[r2SCAN meta-GGA] GaFe7N8 (space group F-43m): conduction-band density of states effective mass = 1.84 m₀, effective electron mass m_n* in the direction of lowest mass = 1.78 m₀, largest principal value of the conduction-band effective mass tensor = 1.78 m₀, energy separation to the next conduction band at the CBM = 0.44 eV, hole density-of-states effective mass = 3.18 m₀, smallest principal effective mass of holes = 1.54 m₀
[r2SCAN meta-GGA] PbNaSCl (space group P4/mmm): ε_inf = 7.72, wavenumber of the softest optical phonon = -24 cm-1, top of the phonon spectrum at Γ with the LO–TO correction applied = 246 cm-1
[r2SCAN+rVV10] AgInSe2 (space group R-3m): formation enthalpy = -0.48 eV atom⁻¹; vs observed: AgInSe2 (I-42d): formation enthalpy = -241.8 kJ/mol
[r2SCAN+rVV10] Tl3Pt2Pd (space group Cmmm): ρ = 14.36 g/cm3, energy above the convex hull of competing phases = 8 meV per atom, crystal binding energy relative to isolated atoms = 4.14 eV atom⁻¹, density of states at the Fermi energy = 0.33 per eV per atom
[r2SCAN, of the electrons alone] Zn4TeS3 (space group I-42m): RI = 2.470, optical birefringence = 0.011
[r2SCAN+rVV10, from the optical spectrum] NbTaS4 (space group P-6m2): Drude plasma energy ħω_p = 1.97 eV
[phonons alone in r2SCAN, at 300 K] RuLi4H5 (space group I4/m): electron MFP at 300 K from r²SCAN = 15.4 nm
[PBEsol, at 300 K with vibrations] Mg2YbEr (space group P4/mmm): atomic volume at 300 K with phonon contributions (PBEsol) = 27.06 Å³ per atom
[r2SCAN, of the electrons alone, at long wavelengths] ScAgS2 (space group P-3m1): optical birefringence = 0.054, RI = 3.020
[r2SCAN with independent particles and HSE06's gap, at 589 nm] Ti2K2O5 (space group C2/m): optical birefringence at λ = 589 nm (provided ħω is below the direct bandgap) = 0.139, refractive index at 589 nm (for photon energies below the direct gap) = 1.86
[isotropic Eliashberg theory in PBEsol] Pb7K2 (space group P-3m1): isotropic Migdal–Eliashberg critical temperature = 3.1 K
[r2SCAN, for one domain at 0 K] Ti2SrBaO6 (space group Cm): magnitude of the longitudinal piezoelectric coefficient d_33 along c = 160.4 pC/N